Calculated properties

crystal; symmetry; functional; calculated smallest valence-to-conduction band separation at the same k-point [eV]; measured
MoSe₂; No. 187; r2SCAN+rVV10; 1.51; MoSe2 (P63/mmc): smallest direct gap = 1.42 eV (bulk)